First-principles data

Formula & Space group & Case & Method & Remark & Result & measured \\
\hline
(100) Nb$_2$O$_5$ surface & Pmmn & thickness t = 9.5 Å & PBE & - & valence band maximum below the vacuum level 6.29 eV & Nb2O5 (phase not stated): ionisation energy = 7.79 eV \\
wurtzite ZnSe & P63mc & - & HSE06@PBE & - & computed minimum direct band gap 2.357 eV & band gap = 2.8 eV (wurtzite, 0 K, direct) \\
VTaNbC$_3$ & P3m1 & neutral antisite vanadium on the Nb sublattice, supercell of 24 atoms & r²SCAN & - & near-Fermi-level density of states (DOS, window half-width ≈ 0.4 eV) 0.412 states/eV per atom & - \\
ordered MoSe0.5S0.5Te & - & 2D sheet & PBEsol & doubtful: the cell and its end members may not have kept one structure & enthalpy of mixing from the two-dimensional end members MoSeTe and MoSTe of the same structure type -2.821 meV per atom & - \\
SnPb$_5$S$_4$Se$_2$ & Cmmm & - & HSE06 & doubtful: it includes the strain energy of another functional's geometry & ΔE$_{mix}$ vs. I4/mmm Pb$_3$S$_2$Se and I4/mmm Sn$_3$S$_2$Se -0.721 meV per atom & - \\
(110) CsKMnH$_6$ surface & F$\bar{4}$3m & thickness t = 12.0 Å & PBEsol & - & surface formation energy 0.14 J/m² & - \\
(110) MnCoB$_4$ surface & Pmm2 & thickness t = 9.4 Å & RPBE & - & electron work function 5.02 eV & - \\
ordered Al$_{0.25}$Ga$_{0.75}$P & P$\bar{4}$2m & C$_\text{P}$ center, doped at 1 in 16, biaxially strained by +2.4% in the (001) plane & PET-OMAD-S (machine-learned potential) & - & energy of substitution 2.60 eV & - \\
pyrite-type NiAs2 & Pa-3 & neutral Ni-on-As antisite, 24-atom cell & PBEsol & - & near-Fermi-level density of states (DOS, window half-width ≈ 0.4 eV) 0.410 states/eV per atom & - \\
(100) ordered Hf$_{0.8}$Zr$_{0.2}$C surface & C2/m & thickness t = 18.9 Å & r²SCAN & doubtful: it includes the strain energy of another functional's geometry & surface formation energy 4.26 J/m² & - \\
(100) TiWO$_4$ surface & I$\bar{4}$m2 & thickness t = 7.8 Å & r2SCAN+SOC & - & electron work function 3.65 eV & - \\
K3NaSe2 & P-4m2 & - & PBE & - & ε(0) 9.8 & - \\
CuSeO$_4$ & Cmcm & - & PBE+D3(BJ) & - & magnetic moment 0.17 μ_B/atom & - \\
Hf$_2$ZrSe$_6$ & R$\bar{3}$ & 2D form, 2-layer-thick film & PBE+D3(BJ) & - & conduction band minimum below the vacuum level 5.10 eV & - \\
B20 PtAl & P213 & (001) surface, 9.8 Å film & LDA & doubtful: it includes the strain energy of another functional's geometry & surface formation energy 1.74 J/m² & - \\
(11$\bar{2}$0) Lu$_2$Pt$_2$BiSb surface & R3m & thickness t = 4.6 Å & PBEsol & - & computed VBM–CBM gap 0.00 eV & - \\
beta-Ga2Se3 & Cc & Si substituting for Ga (site 1 of 2), 25% Si & PBE+D3 & - & computed largest E$_g$ near the Fermi energy 0.401 eV; computed HOMO-LUMO gap 0.000 eV & undoped Ga2Se3 (β, Cc): band gap = 2.04 eV (77 K, indirect, electroabsorption) \\
KMgAs & P4/nmm & Cu$_\text{Mg}$ center, 1/8 substitution & PBE & - & unit-cell parameter a 4.511 Å; unit-cell parameter c 7.951 Å; mean dopant-site bond length (CN = 4) 2.675 Å; relative change in mean atomic volume -1.839 % & - \\
ordered AlP$_{0.5}$As$_{0.5}$ & R3m & - & WC & - & hole eff. mass (directional harmonic avg.) 0.274 m0 & - \\
(001) ordered Ge$_{0.25}$Si$_{0.75}$ surface & C2/m & 20.0 Å film with H-terminated surfaces & HSE06@PBE & - & computed minimum direct band gap 1.637 eV & - \\
diamond cubic Si & - & - & r²SCAN & - & longitudinal wave speed c$_L$ in a polycrystal 9.015 km/s; aggregate shear-wave velocity V$_S$ 5.439 km/s; elastic Debye temperature θ$_D$ 657.1 K & longitudinal speed of sound = 8430 m/s, transverse speed of sound = 5.39 km/s (single crystal), Debye temperature = 658 K (diamond) \\
(100) GeAs surface & I4mm & thickness t = 5.6 Å & PBE & - & surface formation energy 0.57 J/m² & - \\
(111) B32 LiZn surface & - & thickness t = 10.5 Å & PBE & - & surface formation energy 1.32 J/m² & - \\
KNa$_2$Cl$_3$ & Immm & - & WC & - & volume 25.3 Å^3/atom & - \\